First-principles data

Formula & Symmetry & Functional & Result \\
\hline
CoRh$_4$Ti$_5$ & No. 123 & PBEsol & volume 14.1 A^3/atom \\
YTeCl & No. 129 & r²SCAN & a-axis lattice constant 4.367 angstrom; unit-cell edge length c 8.022 angstrom; ρ 5.469 g/cc; mean distance to the closest neighbouring atom 2.993 angstrom \\